First-principles data

Crystal  Space group  Functional  Average electron effective mass [m_0]
TlHgF6  P-1  r²SCAN+rVV10  11.00
Gd(TeO3)Br  Pnma  r2SCAN  3.30
BaCaCdSe3  Cmcm  r²SCAN+rVV10  0.36
K3Bi3ZrS8  R-3m  r²SCAN+rVV10  0.45
GaAlAsP  R3m  r2SCAN  0.29
AgSbSO2F6  P2_1/c  r2SCAN  31.00
C17H11BrN2  P-1  r²SCAN+rVV10  2.90
C2H3CdCl2N3S  P2_1/c  r²SCAN+rVV10  19.00
C8H8Br2  P21/c  r²SCAN+rVV10  0.87
Ba3Ta2Se9  P2_1/c  r²SCAN+rVV10  1.20
CaHgAl2Br8  R-3  r²SCAN+rVV10  2.00
Sr3YCr2O8  P1  r²SCAN+U  2.70
NpSe2BrCl  P-1  r²SCAN+rVV10  8.70
MnSiF6  R-3  r²SCAN+U  0.60
Na2GeOsO6  P1  r2SCAN  4.40
Na4Al3Ge3O12I sodalite  -  r2SCAN  0.45
Zn2(O2)F4  Cm  r²SCAN+rVV10  6.60
C7H3Cl2N  C2/m  r²SCAN+rVV10  5.30
Sr2Y2Cu2O7  Ima2  r2SCAN  1.10
NH4Gd(C2O4)2·H2O  P2/c  r²SCAN+rVV10  2.80
CsTlPuO4  Imma  r2SCAN  4.20
YAgTeS  R-3m  r²SCAN+rVV10  0.75
Cs3Pb2Cl7  I4/mmm  r²SCAN+rVV10  0.41
C12H4Br4O2  P2_1/c  r²SCAN+rVV10  11.00
Cs2HgSeBr6  I4/mmm  r²SCAN+rVV10  0.37
C24H20O4PRe  I-4  r²SCAN+rVV10  7.40
MgS  P63/m  r²SCAN+rVV10  0.35
P2TeS8  C2/m  r²SCAN+rVV10  0.21
Si2Se3S  Cm  r²SCAN+rVV10  0.78
C7H6FNO4  C2/c  r²SCAN+rVV10  4.10
SrDy2O4  Pnma  r2SCAN  0.78
BaPtCl6  R-3m  r²SCAN+rVV10  0.71